GGA-PBEsol gives Co2LiIO6 (R3, #146) an atomic volume of 10 Å³/atom. r²SCAN gives Bi2Ge2S7 (C2/m, #12) (remark: doubtful: two programs disagree under PBEsol) a directionally averaged hole effective mass (harmonic mean) of 0.568 m0. LDA predicts that S (Pm-3m, #221) has a mean density of states in a window of roughly ±0.2 eV centred on E_F of 0.441 states/eV per atom. HISS predicts that W2Pt4Ni3 (C2/m) has a mean density of states in a window of roughly ±0.2 eV centred on E_F of 0.335 states/eV per atom.